Simulation summary

r2SCAN+U gives monoclinic CuNi2P2O8 (space group P2_1/c) a net moment of 0.2 μB/atom. r2SCAN+U gives rhombohedral MoY3O6 (space group R-3) a net moment of 0.0 μB/atom. r2SCAN meta-GGA predicts that orthorhombic Cu2Gd (space group Imma) has a net moment of 0.0 μB/atom. r2SCAN+U predicts that tetragonal strontium molybdate(IV) (space group P4/mmm) has a net moment of 0.0 μB/atom.